DFT results

r2SCAN on r2SCAN+rVV10 geometries predicts that bulk polar orthorhombic (Pmn21) HfO2 (remark: not checked against measurements) has an E_rel (reference: bulk monoclinic P21/c) of 125.0 meV per cation.